First-principles data

the reaction NH3* → NH2* + H* on Ru(0001) precovered with 1.3 dmpd per nm², 1.59 nm² cell, dmpd: 2,4-dimethylpentadienyl / optB88-vdW//rev-vdW-DF2 (remark: the same calculation in rev-vdW-DF2 missed its lab check on clean surfaces' barriers; the clean surface's cell may differ in width) / ΔEa,app (covered − clean), with gas-phase reference states 0.18 eV
Mo(C6H6)(CO)3* dissociation into Mo(C6H6)(CO)2* and CO* on O-precovered Mo(110) (11.4 O/nm²), cell cross-section 1.75 nm^2 / r²SCAN+rVV10//rev-vdW-DF2 (remark: the same calculation in rev-vdW-DF2 missed its lab check on clean surfaces' barriers; the layer has a lower arrangement that the search missed; the layer rearranges into a higher form than its reference, and a lower one may exist; the clean surface's cell may differ in width) / ΔEa,app (covered − clean), with gas-phase reference states 3.23 eV
reaction Rh(acac)(cod)* → Rh(CH3C(O)CHC(CH2)O)(cod)* + H* on Rh(111) precovered with 2.5 CH3 per nm², 1.57 nm² cell, acac: acetylacetonate, cod: 1,5-cyclooctadiene / RPBE//rev-vdW-DF2 (remark: the search may have missed a lower arrangement of the layer) / ΔEa,app (covered − clean), with gas-phase reference states -0.16 eV